Simulation summary

| compound | space group | method | theoretical band gap [eV] |
|---|---|---|---|
| tetragonal Ge3C | P-4m2 | WC | 0.00 |